Calculated properties

Within HSE06 ΔSCF on r2SCAN+rVV10 geometries, an O atom (in ClMoO2; bonded to Mo, and to Hf of the surface) of reacted MoO2Cl2 (split into ClMoO2 (on Hf and O) and Cl (on Hf)) on pristine monoclinic HfO₂(001) (at a coverage of 0.95/nm²) (remark: not checked against measurements; the surface is metastable, as it has a lower form; other products may be lower) is found to have a core-level O 1s binding-energy shift (relative to O bonded to Mo in gaseous MoO2Cl2) of -2.17 eV.
Within r²SCAN, N at an interstitial site (Nᵢ) in Pd₂Si (dipalladium silicide) (space group P6̄2m, no. 189) (ground-state configuration, N adjacent to 2 Si) is found to have a shortest N-Si distance of 1.77 Å and a distance of N from the nearest ideal Si site of 1.75 Å.
Within r²SCAN, a Ga atom (bonded to 4 O; 2.46 Å from the defect) at interstitial H (charge -1; as a hydroxyl; nearest metals Ga at 2.4 Å, Ga at 2.4 Å, Ga at 2.5 Å, In at 2.7 Å and In at 2.9 Å) in In-Ga-Zn oxide (amorphous, 1:4:1 metal atomic ratio) (remark: such values missed their lab check; a learned potential made the glass; metals trap two of the electrons, and in HSE06 such forms are almost never as stable as charge +1; includes a lasting rearrangement of the glass; the sign means little, as η is near 1) is found to have a quadrupole coupling C_Q of ⁷¹Ga of 14.6 MHz and a field-gradient asymmetry η of 0.98.
Within HSE06, interstitial O in amorphous In-Ga-Zn oxide (In:Ga:Zn = 3:1:2) (at a site where it rests at charge 0 as a peroxide ion, with O bonded to Zn at 2.16 Å, In at 2.21 Å, In at 2.40 Å, and O bonded to In at 2.12 Å, In at 2.25 Å) (remark: a learned potential made the glass; not checked against measurements, and a related check on crystals missed; a single hole may be bound too weakly; one site in one model; includes a lasting rearrangement of the glass) is found to have a transition level below conduction band (0/-1) of 0.49 eV, a transition level below conduction band (-1/-2) of 1.27 eV, a transition level above valence band (0/-1) of 1.74 eV and a transition level above valence band (-1/-2) of 0.96 eV.
Within r²SCAN, an H atom (neighbours In at 1.97 Å (which has 5 O), In at 2.00 Å (4 O); nearest O at 2.50 and 2.54 Å) at an O vacancy holding two H (charge 0; as two H on metals; the missing O was bonded to 1 In and 2 Ga; nearest metals Ga at 1.9 Å, In at 2.4 Å, In at 3.1 Å, Ga at 3.3 Å and Ga at 3.4 Å) in a-In-Ga-O (cation ratio In:Ga = 1:2) (remark: such values missed their lab check, which had only other elements; a learned potential made the glass; includes a lasting rearrangement of the glass; the sign means little, as η is near 1) is found to have a quadrupole coupling C_Q of ²H of -0.028 MHz and a field-gradient asymmetry η of 0.92.
Within r2SCAN+rVV10//rev-vdW-DF2, the dissociation step Al(CH₃CH(CH₂)CH₃)3Br(ad) → Al(CH₃CH(CH₂)CH₃)3(ad) + Br(ad) on the Al-terminated γ-TiAl(110) slab (remark: the same calculation in rev-vdW-DF2 missed its lab check; only an estimate, as no saddle converged; the slab's lower magnetic state isn't used) is found to have an activation barrier from the adsorbed reactant of 0.46 eV.
An O atom (bonded to H and C, and to Zn of the surface; donating an H bond to O) of intact adsorbed EtOH on bare a-InGaZnO₄ surface (at a coverage of 0.86/nm²) was studied in r2SCAN ΔSCF on r2SCAN+rVV10 geometries (remark: its lab check passed, but had no case like this; one small patch, and a learned potential made the glass), where its core-level O 1s binding energy (from the vacuum level of the adsorbate-free surface, calibrated to one measured line) equals 538.91 eV, its core-level O 1s binding-energy shift (relative to the substrate's own line) equals 2.87 eV, its initial-state part of the O 1s shift (relative to the substrate's own line) equals 1.55 eV and its final-state (screening) part of the O 1s shift (relative to the substrate's own line) equals 1.32 eV.
Within scalar-relativistic PBE0, an isolated pair of neutral Cl and Ni atoms (lowest electronic state found, head-on collision, by centre-of-mass energy) (remark: not checked against measurements) is found to have a distance of closest approach (at 1 eV) of 1.530 Å, a distance of closest approach (at 3 eV) of 1.467 Å, a distance of closest approach (at 10 eV) of 1.328 Å, a distance of closest approach (at 30 eV) of 1.132 Å, a distance of closest approach (at 100 eV) of 0.884 Å and a distance of closest approach (at 300 eV) of 0.687 Å.
Within optB88-vdW//rev-vdW-DF2, CH₂C_ad → CHC_ad + H_ad on δ-Ni₂Si (100) (Ni-terminated, axes b < a < c) (remark: the same calculation in rev-vdW-DF2 missed its lab check) is found to have an activation barrier from the adsorbed reactant of 1.17 eV.
Within optB88-vdW//rev-vdW-DF2, SiHN(CH₃)₂(ads) → N(CH₃)₂(ads) + SiH(ads) on Si-terminated t-MoSi₂(112) (remark: the same calculation in rev-vdW-DF2 missed its lab check; the surface itself rearranges) is found to have an activation barrier from the adsorbed reactant of 0.06 eV.
Within transition-state theory on ωB97M-V//r2SCAN+rVV10, the reaction O-[C3H7Cl2Si]* + MoO2Cl2 → O-MoOCl2(O[C3H7Cl2Si])* at a full inhibitor layer of trichloro(propyl)silane (bound by Si(nPr)Cl3 + H* → SiC3H7Cl2* + HCl; 2.7 per nm²) on amorphous Al2O3 with 7.2 OH per nm² (1.11 nm² cell, gas at 10 Pa) (remark: not checked against measurements; an unconfirmed saddle; one patch of a glass that a learned potential made; the product can fall back, so it assumes a further step that takes 1 s; the slab has a lower form; with estimated vibrations) is found to have a log10 of the net rate per site in s⁻¹, ignoring competing reactions (250 °C) of -5.9, a log10 of the net rate per site in s⁻¹, ignoring competing reactions (400 °C) of -7.2 and a log10 of the net rate per site in s⁻¹, ignoring competing reactions (550 °C) of -8.5.
Within r2SCAN+rVV10//rev-vdW-DF2, CH2OH adsorbed on Ru(10-11) (remark: the same calculation in rev-vdW-DF2 missed its lab check) is found to have a formation energy (against CH4(g), H2O(g) and H2(g)) of 0.51 eV.
Within ωB97X-D3(BJ), gaseous TiCl3(NHMe)⁻ (doublet, anion of: trichloro(methylamido)titanium) is found to have a Ti-Cl distance (center to ligand) of 2.318 Å, a Ti-N distance of 1.901 Å, a smallest Cl-Ti-Cl angle of 110 degrees, a largest Cl-Ti-Cl angle of 113 degrees, a smallest Cl-Ti-N angle of 106 degrees and a largest Cl-Ti-N angle of 108 degrees.
Within harmonic transition-state theory on optB88-vdW//rev-vdW-DF2, dissociation of adsorbed SiH₃CH₃ into SiH₂CH₃* and H* on Si-terminated C54 TiSi₂(111) (remark: the same calculation in rev-vdW-DF2 missed its lab check on barriers; only an estimate, as no saddle converged) is found to have a log10 of the forward rate constant in s⁻¹ (200 °C) of 11.2, a log10 of the forward rate constant in s⁻¹ (300 °C) of 11.3, a log10 of the forward rate constant in s⁻¹ (400 °C) of 11.4, a log10 of the backward rate constant in s⁻¹ (300 °C, per site at unit coverages) of 9.1 and a log10 of the reaction probability per collision from the gas (300 °C) of -1.0.
The etch step (*O)2SiF2 + HF(g) → (*O)SiF3 + *OH (HF breaking the Si-O back bond; once the site has reacted with 1 HF) on amorphous SiO₂ surface bearing 4.1 OH per square nanometre (initial first coordination shell of one Si: F at 1.57, 1.57 Å and O at 1.61, 1.61 Å, in-plane cell area 1.45 nm²) was studied in transition-state theory on ωB97M-V//r2SCAN+rVV10 (remark: r2SCAN+rVV10 missed its lab check on barriers; one patch of a glass that a learned potential made; one site of one small amorphous model; the surface is metastable, as it has a lower form), where its log10 of the rate of crossing the barrier in s⁻¹ (from the gas at 1 Torr, per free site, 250 °C) equals -5.8, its log10 of the rate of crossing the barrier in s⁻¹ (from the gas at 1 Torr, per free site, 600 °C) equals -2.5, its log10 of the rate constant of crossing the barrier in s⁻¹ (from the adsorbed state, 25 °C) equals -11.9, its log10 of the rate constant of crossing the barrier in s⁻¹ (from the adsorbed state, 250 °C) equals -1.4 and its log10 of the rate constant of crossing the barrier in s⁻¹ (from the adsorbed state, 600 °C) equals 4.1.
Within CCSD(T)//ωB97X-D3(BJ), the gas-phase ion-pair formation e⁻ + SiH2Ph → SiH2⁻ + Ph⁺ + e⁻ (remark: not checked against measurements) is found to have a thermochemical threshold energy at 0 K of 10.41 eV.
Within r2SCAN with HSE06 band edges, As on the O site (AsO) in YAG (yttrium aluminum garnet) (space group Ia3̄d, no. 230) (remark: a further charge may be stable; this method missed its lab check) is found to have a highest stable charge of 5 e and a lowest stable charge of -1 e.
SrHfO₃ perovskite (2 Ga_Hf + 1 O vacancy per 8 f.u.) (lowest arrangement found, stress-free, space group Amm2, pseudocubic axes a ≤ b ≤ c, single domain at 0 K and fixed strain) was studied in PBEsol (remark: not checked against measurements; the cell is polar, so this may be a frozen ferroelectric's response; its symmetry isn't settled), where its permittivity between fields of ±1 MV/cm (along b) equals 30.7, its polarization induced by 1 MV/cm (along b, in the stiffer sense) equals 2.62 μC/cm², its energy density stored at 1 MV/cm (along b, in the stiffer sense) equals 1.28 J/cm³, its polarization induced by 1 MV/cm (along b, in the softer sense) equals 2.64 μC/cm² and its energy density stored at 1 MV/cm (along b, in the softer sense) equals 1.30 J/cm³.
the O₂ interstitial in amorphous In-Zn oxide with a cation ratio of In:Zn = 2:1 was studied in HISS (remark: a learned potential made the glass; not checked against measurements, and a related check on crystals missed), where its standard deviation over sites beside voids of the effective correlation energy U equals 0.54 eV.
one excess H2O in molecular or dissociated (2 OH) form in a-InGaZnO (In/Ga/Zn = 10/1/1) (mean over sites beside voids, Fermi level at the conduction band minimum, against water vapour) was studied in HSE06 (remark: a learned potential made the glass; not checked against measurements, and a related check on crystals missed; without dispersion), where its formation energy (charge 0, as two hydroxyls) equals -1.20 eV and its formation energy (charge 0, as a whole molecule) equals -0.48 eV.
Within CCSD(T)//ωB97X-D3(BJ), the gas-phase dissociation InHCl2 → InHCl + Cl (remark: not checked against measurements) is found to have a bond dissociation energy at 0 K of 3.92 eV.
Within r2SCAN-D4//ωB97X-D3(BJ), the gas-phase dissociative ionization e⁻ + Mo(NtBu)Cl → Mo(NtBu)⁺ + Cl + 2 e⁻ (remark: not checked against measurements) is found to have a thermochemical threshold energy at 0 K of 10.98 eV.
interstitial O in amorphous Ga2O3 (charge 0, as a peroxide ion, with O bonded to Ga at 2.07 Å, Ga at 2.08 Å, and O bonded to Ga at 1.92 Å, Ga at 1.96 Å) was studied in r²SCAN (remark: a learned potential made the glass), where its O-O bond length equals 1.483 Å, its highest harmonic wavenumber of the defect's atoms, with the host held equals 872 cm-1 and its mean Bader charge of that O equals -0.71 e.
The etch step (*C)3Si(OH) + H2O(g) → (*C)2Si(OH)2 + *CH (H2O breaking the Si-C back bond) on (0001)-oriented 4H-SiC whose topmost Si atoms each carry one OH (cell area 0.98 nm²) was studied in r2SCAN+rVV10 (remark: on the hexagonally stacked one of this polytype's two terraces; the saddle covers only a later part of the step), where its zero-point correction to the activation barrier (from the adsorbed state) equals -0.09 eV and its zero-point correction to the transition-state energy (relative to the separated reactants) equals 0.02 eV.